Simulation summary

[ωB97M-V//ωB97X-D3(BJ)] the gas-phase dissociation SnMeF⁻ → SnMe⁻ + F (remark: not checked against measurements): dissociation energy (T = 0 K) = 5.14 eV
[ωB97M-V//ωB97X-D3(BJ)] GaHCl + Cl⁻ channel of DEA to gaseous GaHCl2 (remark: not checked against measurements): thermochemical threshold at 0 K = 0.74 eV
[ωB97M-V//ωB97X-D3(BJ)] process SF3Cl(g) + e⁻ → SF3(g) + Cl⁺(g) + 2e⁻ (remark: not checked against measurements): thermochemical threshold at 0 K = 15.39 eV
[ωB97M-V//ωB97X-D3(BJ)] reaction Nb(N(CH3)2)5(g) + SiH4(g) → Nb(N(CH3)2)4(SiH3)(g) + HN(CH3)2(g) (remark: not checked against measurements): ΔH‡(298 K) relative to separated reactants on the singlet surface = 128.5 kJ/mol
[optB88-vdW//r2SCAN+rVV10] non-crystalline SiO2 with 4.1 surface OH groups per square nanometer, reaction [C4H12NSi]* + Mo(C6H6)2 → [C4H12NSi]Mo(C6H6)* + C6H6 at a full inhibitor layer of bis(dimethylamino)dimethylsilane (bound by SiMe2(NMe2)2 + H* → SiC4H12N* + C2H7N; 2.1 per nm²), less one molecule per cell,, lateral cell area: 1.45 nm² (remark: not checked against measurements; a structure isn't fully relaxed; from a constrained structure, not a true saddle; one patch of a glass that a learned potential made; the reference layer relaxed to a lower form; the slab has a lower form): ΔE‡ relative to the separated reactants = 1.62 eV
[DFT (LDA)] wurtzite AlN with Lu on 16.7% of the cation sites, (0001) film at +2% biaxial strain, one quasi-random Al40Lu8N48 cell, lowest unconstrained path found for polarization reversal in 48 formula units (remark: not checked against measurements): polarisation switching barrier = 66.9 meV per formula unit
[RPBE//rev-vdW-DF2] the reaction Al(CH3)3I* → Al(CH3)3* + I* on Al/Sc-terminated Al3Sc(111) (remark: an adsorbate has partly split): Ea from the adsorbed reactant = 0.18 eV
[ωB97M-V//r2SCAN+rVV10] α-Al2O3(0001) slab with a fluorinated surface holding 15.3 F per nm², reaction Al* + F* + SiH4(g) → AlH* + SiH3F(g) at a top Al atom (originally bonded to 3 O and 3 F), lateral cell area of 1.37 nm² (remark: not checked against measurements): ΔE_rxn for the ligand-uptake step = 1.01 eV
[LAK on r2SCAN geometries] a-InGaZnO4, O atom (bonded to 1 Ga and 3 Zn at 1.84 to 2.27 Å), pristine, quenched model 7 (remark: such values missed their lab check; a learned potential made the glass): ¹⁷O C_Q = 2.00 MHz
[DD-PBE0 on r2SCAN geometries] one extra Bi atom in organosilicate glass (SiCOH) with a 1:1 methyl:Si ratio, q = +1, midgap Fermi level, mean over the most stable site in each supercell (remark: not checked against measurements; the glass is a bond-switching model): E_sol (ref. free Bi atom) = 0.76 eV
[DFT-PBEsol] orthorhombic Pca2₁ HfO2, (001) growth plane, -3% biaxial strain (remark: not checked against measurements): ⟨ε^S⟩, static relative permittivity = 20.2, κ along the surface normal of the film (static, fixed strain) = 21.1, average ion-clamped dielectric constant ε∞ = 5.17, static dielectric tensor component ε11 at fixed strain, with 1 along the long axis a = 18.0, static relative permittivity εr along the b axis at constant strain = 21.5, static dielectric tensor component ε33 at fixed strain, with 3 along the polar axis c = 21.1
[harmonic transition-state theory on optB88-vdW//rev-vdW-DF2] the reaction Si2H6* + Cl* → SiH3SiH2* + HCl* on Si-terminated TaSi2(10-12) (remark: the same calculation in rev-vdW-DF2 missed its lab check on barriers; a lower path, on which other bonds change too, may exist): log10 kb (s⁻¹ per site, unit coverages) at 300 °C = 5.2
[PBE0-D3(BJ)] gaseous TaI5: dipole moment (magnitude) = 0.00 D, HOMO energy (E_HOMO) = -7.27 eV, theoretical HOMO/LUMO gap, ΔE(H-L) = 3.41 eV, ZPE = 8.3 kJ/mol, entropy S°(T) at T = 298 K = 478 J/(mol K)
[DD-PBE0] N-for-O substitution in amorphous In-Zn oxide with 1 In to every 3 Zn, oxygen position formerly bound to three indium atoms at 2.08, 2.11 and 2.35 Å and one zinc atom at 2.15 Å (remark: a learned potential made the glass; not checked against measurements, and a related check on crystals missed; a single hole may be bound too weakly; one site in one model): (+1/0) CTL below the CBM = -0.14 eV, (0/−1) CTL below the CBM = 0.61 eV, (+1/0) CTL above the VBM = 2.99 eV, (0/−1) CTL above the VBM = 2.23 eV
[PBEsol on r2SCAN geometries] amorphous SiO2 with one added Pb atom, charge: +1, configurational average over supercells (remark: the same calculation in r2SCAN missed its lab check; a learned potential made the glass): migration barrier over 10 Å from the lowest-energy site = 0.82 eV
[HSE06 (partly with r2SCAN force constants) + T-matrix and Boltzmann transport] GaN, substitutional hydrogen on the nitrogen site, charge state 0, off-center H resembling a vacancy-interstitial pair, directional average (remark: the same calculation in r2SCAN missed its lab check; from a small supercell, whose images affect the defect strongly): defect concentration for a 10% reduction in lattice thermal conductivity at room temperature = 3.2e+18 cm^-3, defect concentration for a 50% reduction in lattice thermal conductivity at room temperature = 4.5e+19 cm^-3